Simulation summary

Formula & Space group & Method & Imaginary part of the film's refractive index at 365 nm & n (film, λ = 365 nm) \\
\hline
Ti2AlC MAX phase & P63/mmc & r²SCAN, with independent particles & 2.21 & 2.89 \\
orthorhombic La$_{2}$Zn$_{5}$Pb & Cmcm & r²SCAN, with independent particles & 2.80 & 2.10 \\
La2BiTe5 & Amm2 & r²SCAN+rVV10, with independent particles & 1.95 & 2.60 \\
monoclinic Rb$_{2}$PaF$_{7}$ & C2/c & r²SCAN with the gap of HSE06, with independent particles & 0.00 & 1.59 \\
Sr2IrGa & R3m & r²SCAN, with independent particles & 1.93 & 1.18 \\
orthorhombic Ba$_{6}$Bi$_{6}$O$_{17}$ & Immm & r²SCAN, with independent particles & 0.58 & 1.98 \\
monoclinic Cu$_{2}$HgO$_{4}$ & P2$_{1}$/c & r²SCAN with the gap of HSE06, with independent particles & 1.33 & 2.56 \\
rhombohedral Zn$_{2}$Fe$_{3}$CrO$_{8}$ & R-3m & r²SCAN+U with the gap of HSE06, with independent particles & 0.17 & 2.44 \\
hexagonal LuHgIn & P-62m & r²SCAN, with independent particles & 3.53 & 2.13 \\
NaCaBi2 & P4/mmm & r²SCAN, with independent particles & 1.57 & 2.09 \\
Sc7Sn3N2 & I4/mmm & r²SCAN, with independent particles & 2.13 & 2.72 \\
orthorhombic Hf$_{4}$CN & Imma & r²SCAN, with independent particles & 1.84 & 2.05 \\
cubic ScTaRu$_{2}$ & Fm-3m & r²SCAN, with independent particles & 2.96 & 3.74 \\
trigonal Hf$_{3}$OsCu$_{2}$ & P-3m1 & r²SCAN, with independent particles & 2.11 & 2.61 \\
ZnSc3N2 & P63/mmc & r²SCAN, with independent particles & 1.39 & 2.28 \\
tetragonal YOs$_{2}$Si$_{2}$ & I4/mmm & r²SCAN, with independent particles & 1.61 & 2.70 \\